## monoclinic YSc2N3 in P2/m, #10, neutral Y antisite on the Sc site (site 1 of 3), 24-atom supercell
r²SCAN results
computed maximum gap around the Fermi energy: 0.393 eV
computed energy gap between occupied and unoccupied states: 0.393 eV

## (100) monoclinic In3PAs2 surface in C2, #5, film thickness 6.3 Å
SCAN results
IP: 5.12 eV

## orthorhombic MgIn2Sn in Cmmm, #65
PBE results
average nearest-neighbor distance around Mg (CN = 12): 3.319 Å

## (001) monoclinic CoCu5 surface in P2/m, #10, film thickness 12.4 Å
MACE-MPA-0 (machine-learned potential) results
surface energy per unit area: 1.26 J m⁻²